Within DFT (LDA), a neutral O self-interstitial (Oᵢ) in SOD-zinc(II) oxide (24-atom supercell, Zn-rich conditions) (remark: doubtful: it includes the strain energy of another functional's geometry) is found to have an energy of formation of 3.84 eV. Within DFT-PBEsol, a neutral Pd vacancy (next to 9 Pd and 3 Rh) in RhPd4 [R-3m] (35-atom cell, Pd-rich) is found to have an energy of formation of 1.44 eV. Neutral S on the Bi site (S_Bi) in triclinic BBiS₄Sr [P1̄, triclinic] (vs. pure elements, 28 atoms/cell) was studied in r2SCAN+rVV10 (remark: doubtful: it includes the strain energy of another functional's geometry), where its energy of formation equals 2.09 eV. A neutral Sr vacancy (V_Sr) in tetragonal GeInMg₂Sr [I4mm, tetragonal] (vs. pure elements, 25 atoms/cell) was studied in WC, where its energy of formation equals 3.09 eV. A neutral Cu vacancy (V_Cu) in chalcopyrite copper gallium ditelluride [I4̄2d, tetragonal] (vs. pure elements, 32 atoms/cell) was studied in DFT-r2SCAN, where its energy of formation equals 0.41 eV. Within DFT-HSE06, a neutral vanadium vacancy (Vac_V) in orthorhombic Ba₂N₃V [Cmcm, orthorhombic] (vs. pure elements, 36 atoms/cell) (remark: doubtful: it includes the strain energy of another functional's geometry) is found to have an energy of formation of 12.14 eV. Within DFT-PBEsol, a neutral O interstitial (Oᵢ) in monoclinic Al₃GaIn₂Sb₆ [Pm, monoclinic] (vs. pure elements, 24 atoms/cell) is found to have an energy of formation of -2.09 eV. Neutral Pd on the Ge site (Pd_Ge) (next to 4 Pd and 5 Pt) in orthorhombic Ge₂PdPt₃ [Pmc2₁, orthorhombic] (vs. pure elements, 24 atoms/cell) was studied in DFT-HSE06 (remark: doubtful: it includes the strain energy of another functional's geometry), where its energy of formation equals 2.49 eV. Within DFT (LDA), a neutral Al vacancy (V_Al) in tetragonal AlCu₂Ta [P4mm, tetragonal] (vs. pure elements, 32 atoms/cell) (remark: doubtful: it includes the strain energy of another functional's geometry) is found to have an energy of formation of 3.39 eV. A neutral Sb interstitial in BaIrSbO6 [P312] (27-atom cell, from the pure elements) was studied in r2SCAN+D3(BJ)-ATM (remark: doubtful: it includes the strain energy of another functional's geometry), where its energy of formation equals -2.03 eV. Within DFT-r2SCAN, a neutral Mo vacancy (V_Mo) in monoclinic GeMo₂Si₇W₂ [Cm, monoclinic] (vs. pure elements, 36 atoms/cell) is found to have an energy of formation of 3.64 eV. Within PET-OMAD-S (machine-learned potential), neutral Pb on the S site (Pb_S) in orthorhombic Cd₃PbSSe₃ [Pmm2, orthorhombic] (vs. pure elements, 32 atoms/cell) is found to have an energy of formation of 2.41 eV. A neutral Sn vacancy (V_Sn) in hexagonal AgPd₅Sn₃ [P6₃/mcm, hexagonal] (vs. pure elements, 36 atoms/cell) was studied in PET-OMAD-S (machine-learned potential), where its energy of formation equals 1.50 eV. Within PET-MAD-S 1.6 (machine-learned potential), a neutral vanadium vacancy (Vac_V) (site 3 of 5) in orthorhombic CuGe₃V₁₂ [Pmmm, orthorhombic] (vs. pure elements, 32 atoms/cell) is found to have an energy of formation of 2.25 eV. Within PET-OMat-S (machine-learned potential), a neutral Si vacancy (V_Si) in orthorhombic Pd₅Si [Cmcm, orthorhombic] (36-atom supercell, Si-rich conditions) is found to have an energy of formation of 2.43 eV. Within DFT-PBEsol, a neutral C vacancy (V_C) in tetragonal CNO₂Y₄ [I4/mmm, tetragonal] (vs. pure elements, 32 atoms/cell) is found to have an energy of formation of 1.25 eV.